First-principles data

1. tetragonal V₅Ru₃ [P4/mmm], +1.5% equibiaxial strain in (001): r2SCAN+SOC theoretical bandgap 0.00 eV
2. monoclinic Y₂PdPb [P2₁/m]: r2SCAN mean distance between the lead site and the 9 closest atoms 3.150 Å
3. monoclinic W₁₆AgAu [C2/m]: PET-MAD-S 1.6 (machine-learned potential) (remark: without LO-TO splitting) highest Γ-point phonon frequency 213 cm-1
4. monoclinic Si₂H₂Cl₄ [P2₁/c]: LAK (remark: doubtful) effective mass of electrons 1.86 m₀